Crystal  System  Method  Remark  Ground-state QTAIM charge of Ru [e]  QTAIM charge of Ru in the presence of the core hole, including the hole's charge [e]
clean Ru(0001) surface  surface Ru atom (bonded to 9 Ru, and to Cl of the adsorbate; level with the adsorbate-free surface's top heavy atom; one of 3 alike) beside the adsorbed product of the step MoO2Cl2 → MoO2Cl* + Cl*, coverage 0.99 × 10¹⁴ cm⁻²  r²SCAN on r²SCAN+rVV10 geometries  the product may have lower forms  0.10  -0.19